DFT results

Crystal  Space group  Functional  Result
orthorhombic Al1 F6 Pd1 Rb1  Pnma  hybrid DFT (HSE06)  computed minimum direct band gap 3.69 eV
cubic Mo1 Pd1 Ti1 Zr1  F4̄3m  DFT (r2SCAN)  elastic stiffness constant C11 280 GPa; elastic stiffness constant C12 114 GPa; elastic stiffness constant C44 60.4 GPa